When the (110) surface of HfPdAgIn in F-43m (11.6 Å film) is calculated with r2SCAN+rVV10, the work function φ is 4.44 eV. When a 2D slab of Hf2ZrS3Se3 in P31m (2L) is calculated with rVV10, the E_vac − E_CBM is 5.22 eV.